DFT results

According to r2SCAN on HSE06 geometries, manganese at the silicon position in β-Si<sub>3</sub>N<sub>4</sub> [P6<sub>3</sub>/m, #176] (charge -1, spin 2, about Cs symmetry, nucleus: N with 2 Si at 1.69 to 1.70 Å and 1 Mn at 1.85 Å, 1.85 Å from the atom with the most spin) (remark: in a test radical the isotropic part was over 25% off the all-electron value) has a ¹⁴N isotropic hyperfine coupling constant of -3.23 MHz and an axial part b of the ¹⁴N hyperfine interaction (A∥ = a<sub>iso</sub> + 2b) of -1.00 MHz.
According to hybrid DFT (HSE06), a gallium vacancy defect neighboring fluorine at the nitrogen position in wurtzite GaN [P6<sub>3</sub>mc, #186] (charge 0, spin 1/2, about C1 symmetry, nucleus: N with 3 Ga at 1.92 to 1.93 Å, with the most spin) has a ¹⁴N isotropic hyperfine coupling constant of 37.5 MHz, an axial part b of the ¹⁴N hyperfine interaction (A∥ = a<sub>iso</sub> + 2b) of 38.5 MHz, a ¹⁴N nuclear quadrupole coupling constant of 4.19 MHz, a quadrupolar asymmetry parameter η<sub>Q</sub> of 0.05, a net unpaired spin inside the atomic Voronoi polyhedron of 0.848 electrons and a local s-channel spin population (PAW-sphere projection) of 0.024 electrons.
At the DD-PBE0 on HSE06 geometries level, boron at the aluminum position in 2H-AlN (charge +1, spin 1/2, about Cs symmetry, nucleus: N with 1 B at 1.53 Å and 3 Al at 1.95 to 1.99 Å, 3.18 Å from the atom with the most spin) shows a ¹⁴N isotropic hyperfine coupling constant of 1.51 MHz, an axial part b of the ¹⁴N hyperfine interaction (A∥ = a<sub>iso</sub> + 2b) of 1.16 MHz, a ¹⁴N nuclear quadrupole coupling constant of -1.25 MHz and a net unpaired spin inside the atomic Voronoi polyhedron of 0.019 electrons.